First-principles data

[rMS-RPBEl] hexagonal Hf4CrC2Te (space group P-6m2), in the Hf4AlC2Te lattice: electronic density of states near the Fermi level (within about 0.2 eV) = 0.421 states/eV per atom, spin polarization near the Fermi level = -0.23 %, largest atomic spin magnetic moment = 3.385 μB
[HSE06] orthorhombic GaVSe4 (space group Pnc2): calculated VBM–CBM gap = 0.0 eV
[PBEsol] tetragonal Mg2AuInS4 (space group I-42m), +3% equibiaxial strain in (001) (remark: doubtful): reciprocal of the direction-averaged inverse hole effective mass = 2.650 m₀
[HSE06] cubic SrTiO3 (space group Pm-3m), -2.4% equibiaxial strain in (111): calculated VBM–CBM gap = 3.3 eV; vs expt.: unstrained SrTiO3 (cubic perovskite, Pm-3m): band gap 3.3 eV (indirect, approximate)
[HISS] orthorhombic CdCu2O3 (space group Cmmm): calculated VBM–CBM gap = 0.0 eV
[r2SCAN] t-HfO2, +1.6% strain applied along the [110] axis (remark: doubtful): reciprocal of the direction-averaged inverse hole effective mass = 1.507 m₀
[PET-MAD-S 1.6 (machine-learned potential)] CaYCu4 (space group F-43m): formation enthalpy = -0.1 eV/atom
[SCAN+rVV10] rhombohedral BaBiO3 (space group R-3), -3% uniaxial strain along [0001]: strain energy Es = 6.546 meV atom⁻¹, tension-positive uniaxial stress = -4.139 GPa
[r2SCAN] Au2TeS (space group Cmc21) (remark: doubtful: it relaxed to a cell whose proportions differ from the given one's by over 8%): formation enthalpy = 0.1 eV/atom
[PBEsol] orthorhombic TaPt (space group Pmma) (remark: without LO-TO splitting): highest optical phonon frequency at Γ = 181 cm⁻¹
[PET-MAD-S 1.6 (machine-learned potential)] TiIr2 (space group Pnma): mean atomic volume = 15 Å^3/atom
[LDA] VPdPt (space group Fmm2): calculated VBM–CBM gap = 0.0 eV
[PBEsol+DMFT] CoAu2CuGe2 (space group C2/m), on the lattice of CoAu2CuSn2: maximum long-time d-shell magnetic moment in the paramagnetic phase = 0.742 μB, maximum instantaneous local moment of a d shell = 1.553 μB, ratio of the quasiparticle effective mass to the band mass = 1.766
[PBEsol] hexagonal DyFe3B2 (space group P6/mmm): spin polarization near the Fermi level = -63.36 %, isotropic shear modulus μ (Hill approximation) = 73.28 GPa, E_VRH = 195.5 GPa, C11 = 314.6 GPa, C12 = 179.4 GPa, C13 = 177.9 GPa
[BLYP] tetragonal RuIn3 (space group P4_2/mnm), +1.5% equibiaxial strain in (110): strain energy Es = 4.329 meV atom⁻¹, mean in-plane stress (negative in compression) = 1.797 GPa
[r2SCAN] rhombohedral BaPb3 (space group R-3m), -0.8% equibiaxial strain in (0001): electronic density of states near the Fermi level (within about 0.4 eV) = 0.467 states/eV per atom, strain energy Es = 1.112 meV atom⁻¹, mean in-plane stress (negative in compression) = -0.533 GPa